DFT results

When Cr at the Al position (Cr_Al) in Al₅Bi₃O₁₂ [Ia3̄d] (Wyckoff position 24d at (0.38, 0, 0.25), chemical potential limit that minimizes the defect formation energy) is calculated with r2SCAN with HSE06 band edges (remark: further charges may be stable), the formation energy for EF in the middle of the band gap is 1.19 eV.

We ran r2SCAN with HSE06 band edges on a N self-interstitial (Nᵢ) in Sr₇GeN₆ [Pbcn] (atomic chemical potentials pinned by the products of host decomposition) (remark: further charges may be stable) and found that its formation energy for EF in the middle of the band gap is 0.82 eV.

We ran r2SCAN with HSE06 band edges on an Y-on-Al antisite (Y_Al) in yttrium aluminium monoclinic (Al₂Y₄O₉) (4e site, x = 0.35, y = 0.68, z = 0.89, in the growth limit that most favours the defect) and found that its formation energy for EF in the middle of the band gap is 1.73 eV.

We ran r2SCAN with HSE06 band edges on N at the O position (N_O) in erbium pyrogermanate (Er₂Ge₂O₇) (Wyckoff site 8b, x = 0.06, y = 0.66, z = 0.18, growth conditions minimizing the defect formation energy) and found that its formation energy for EF in the middle of the band gap is 3.00 eV.

We ran r2SCAN with HSE06 band edges on Li at the Mg position (Li_Mg) in high-pressure clinoenstatite (MgSiO₃) [C2/c] (4e site, x = 0, y = 0.73, z = 0.25, in the growth limit that most favours the defect) (remark: further charges may be stable) and found that its formation energy for EF in the middle of the band gap is -0.07 eV.

When a Ta-on-Rh antisite (Ta_Rh) in TaRhSr₄O₈ [Cmmm] (growth conditions giving the lowest defect formation energy) is calculated with r2SCAN with HSE06 band edges (remark: further charges may be stable), the formation energy for EF in the middle of the band gap is 1.12 eV.

When Li at the Sr position (Li_Sr) in InCuSrS₃ [P2₁/m] (growth conditions giving the lowest defect formation energy) is calculated with r2SCAN with HSE06 band edges (remark: further charges may be stable), the formation energy for EF in the middle of the band gap is 0.11 eV.

When Al on Zn's site in HgZn2S3 [Fdd2] (site 8a at 0 0 1.0, in the growth that favours it most) is calculated with r2SCAN with HSE06 band edges, the formation energy for EF in the middle of the band gap is -0.22 eV.